DFT results

With vdW-DF3-opt2, we obtain for AgKTe (P-6m2, no. 187) an energy of formation of -0.6 eV/atom.
With mBEEF, we obtain for Ba4O3 (P-43m, no. 215) a volume of 32 Å³/atom.